| Compound | System | Theory | Remark | ΔEB(O 1s, initial state) with respect to the pristine-film O average [eV] | Initial-state chemical shift of the O 1s XPS binding energy from the same atom's defect-free value [eV] |
|---|---|---|---|---|---|
| amorphous InGaZnO4 with a low mass density of 4.75 g cm⁻³ | O atom (bonded to 1 In, 1 Ga and 2 Zn; 2.65 Å from the defect) at an O vacancy (charge 0; the missing O was bonded to 2 In, 1 Ga and 1 Zn; nearest metals Ga at 2.0 Å, Zn at 2.5 Å, In at 2.6 Å, In at 2.9 Å and Zn at 3.3 Å) | r2SCAN meta-GGA | not checked against measurements; a learned potential made the glass; with the core hole its sign may differ | 0.58 | 0.27 |